DFT results

We ran DFT-r2SCAN on monoclinic GaW (space group C2/m) and found that its crystallographic density Dx is 12.07 g/cm³, its E_hull (compound itself excluded from the hull) is 84 meV atom⁻¹, its atomization energy per atom is 5.38 eV per atom and its Fermi-level density of states is 0.27 per eV per atom.

We ran DFT-r2SCAN on cubic AsP (space group P213) and found that its crystallographic density Dx is 4.03 g/cm³ and its atomization energy per atom is 3.04 eV per atom.

We ran r²SCAN+rVV10 on monoclinic BaPb2Sn4Sr2 (space group C2/m) and found that its crystallographic density Dx is 6.51 g/cm³, its E_hull (compound itself excluded from the hull) is 28 meV atom⁻¹, its atomization energy per atom is 3.52 eV per atom and its Fermi-level density of states is 0.06 per eV per atom.

We ran DFT-r2SCAN on BaZn3O4 (space group P6522) and found that its crystallographic density Dx is 5.83 g/cm³, its E_hull (compound itself excluded from the hull) is 91 meV atom⁻¹ and its atomization energy per atom is 4.09 eV per atom.

In experiments on NiSi (B31 (MnP type), Pnma), the density is 5.86 g/cm³. We ran DFT-r2SCAN on B20 NiSi (space group P213) (no spin) and found that its crystallographic density Dx is 6.48 g/cm³, its atomization energy per atom is 5.03 eV per atom and its Fermi-level density of states is 0.305 per eV per atom.

We ran r²SCAN+rVV10 on tetragonal Mg3NTe2 (space group I4/mmm) and found that its crystallographic density Dx is 4.55 g/cm³, its E_hull (compound itself excluded from the hull) is 324 meV atom⁻¹, its atomization energy per atom is 3.17 eV per atom and its Fermi-level density of states is 0.05 per eV per atom.

We ran DFT-r2SCAN on HfTiPd6 (space group Fm-3m) and found that its crystallographic density Dx is 11.68 g/cm³, its E_hull (compound itself excluded from the hull) is 14 meV atom⁻¹ and its Fermi-level density of states is 0.30 per eV per atom.

When triclinic BiCu3S4Sn (space group P1) is calculated with r²SCAN+rVV10, the crystallographic density Dx is 5.74 g/cm³, the E_hull (compound itself excluded from the hull) is 27 meV atom⁻¹, the atomization energy per atom is 3.78 eV per atom and the Fermi-level density of states is 0.40 per eV per atom.

We ran DFT-r2SCAN on MnCo2Ga5 (space group R-3m) and found that its crystallographic density Dx is 7.20 g/cm³, its E_hull (compound itself excluded from the hull) is 110 meV atom⁻¹, its atomization energy per atom is 3.46 eV per atom and its Fermi-level density of states is 0.61 per eV per atom.

Experiment gives Cu2O (Pn-3m) a cohesive energy of 3.8 eV per atom (heat of atomization of crystalline solid). Experiment gives Cu2O (cuprite, Pn-3m) a density of 6.1 g/cm³ (specific gravity). We ran DFT-r2SCAN on cubic Cu2O (space group Fd-3m) and found that its crystallographic density Dx is 3.24 g/cm³ and its atomization energy per atom is 3.82 eV per atom.

We ran DFT-r2SCAN on orthorhombic H13Sr2Th4 (space group Pmm2) and found that its crystallographic density Dx is 7.27 g/cm³, its E_hull (compound itself excluded from the hull) is 11 meV atom⁻¹, its atomization energy per atom is 3.63 eV per atom and its Fermi-level density of states is 0.25 per eV per atom.

We ran DFT-r2SCAN on orthorhombic N2Ti3 (space group Cmc21) (nonmagnetic calculation) and found that its crystallographic density Dx is 5.10 g/cm³, its atomization energy per atom is 6.39 eV per atom and its Fermi-level density of states is 0.295 per eV per atom.

When triclinic F2NbSe (space group P-1) is calculated with r²SCAN+rVV10, the crystallographic density Dx is 4.75 g/cm³, the E_hull (compound itself excluded from the hull) is 29 meV atom⁻¹, the atomization energy per atom is 5.22 eV per atom and the Fermi-level density of states is 0.17 per eV per atom.

We ran r²SCAN+rVV10 on TiSn2As4 (space group P-3m1) and found that its crystallographic density Dx is 5.42 g/cm³, its E_hull (compound itself excluded from the hull) is 115 meV atom⁻¹, its atomization energy per atom is 3.69 eV per atom and its Fermi-level density of states is 0.17 per eV per atom.

We ran DFT-r2SCAN on K3(TeO3)I (space group P3) and found that its crystallographic density Dx is 2.76 g/cm³, its E_hull (compound itself excluded from the hull) is 79 meV atom⁻¹ and its atomization energy per atom is 3.40 eV per atom.

We ran DFT-r2SCAN on monoclinic Se2SiSr4 (space group C2/m) (nonmagnetic calculation) and found that its crystallographic density Dx is 3.69 g/cm³, its atomization energy per atom is 3.86 eV per atom and its Fermi-level density of states is 0.042 per eV per atom.